Within r²SCAN+SOC, Pb substituting for Mg in Mg2WRh3 (P4/mmm) (1 in 8) is found to have a N(E) within ~0.4 eV of EF of 0.547 states/eV per atom. In the lab, undoped MgSiO3 (enstatite, Pbca) shows a band gap of 8.8 eV (300 K, normal-incidence specular reflectance). Within HSE06 hybrid DFT, Ca substituting for Mg in akimotoite (MgSiO3) (R-3) (1 in 8) is found to have a calculated largest gap near EF of 7.900 eV and a calculated electronic gap between occupied and empty levels of 7.900 eV. Within DFT (PBEsol), a neutral vacant vanadium site (Va_V) (next to 4 Pd and 10 V) in tetragonal PdV7 (I4/mmm, no. 139) (32 atoms per supercell) is found to have a N(E) within ~0.4 eV of EF of 1.127 states/eV per atom. Within DFT-LDA, orthorhombic Pb6Te3SeS2 (Pmmm, no. 47) is found to have a formation energy per atom of -0.4 eV atom⁻¹. 1T'-tungsten telluride (P21/m, no. 11) was studied in r²SCAN+rVV10, where its N(E) within ~0.4 eV of EF equals 0.222 states/eV per atom. The (001) surface of CaAuAl2 (Cmcm) (14.0 Å film) was studied in r2SCAN meta-GGA, where its N(E) within ~0.2 eV of EF equals 0.533 states/eV per atom. The (100) surface of ZrIr2In (I4/mmm) (4.3 Å film) was studied in HSE06 hybrid DFT (remark: doubtful), where its N(E) within ~0.2 eV of EF equals 0.502 states/eV per atom. Within PBEsol+SOC, tetragonal SnTiZr (I4/mmm, no. 139) is found to have a magnetization M of 0.2 μB per atom. A (100) slab of tetragonal Ir2CaSiGe (I4mm, no. 107) (d_slab = 6.2 Å) was studied in DFT (PBEsol), where its surface energy equals 1.9 J m-2. A substitutional bismuth impurity at the tellurium site (BiTe) in monoclinic Zn3GeTe2F6 (C2, no. 5) (x_Bi = 12.5%) was studied in DFT-LDA (remark: doubtful: the moment doesn't fit the electron count, so bands are partly filled on this k-mesh), where its total magnetic moment per cell equals 0.561 Bohr magnetons and its largest atomic spin magnetic moment equals 0.312 Bohr magnetons. triclinic Au4Ag2Pt9 (P-1, no. 2) was studied in r2SCAN meta-GGA (remark: doubtful: it includes the strain energy of another functional's geometry), where its mixing energy relative to Pt3Au2 and Pt3Ag2 in the R-3m structure equals -11.25 meV atom⁻¹. A neutral Si-on-Ir antisite in SrIr2Si2 (I4/mmm) (45-atom cell, from the pure elements) was studied in PET-OMat-S (machine-learned potential), where its formation enthalpy equals 2.3 eV.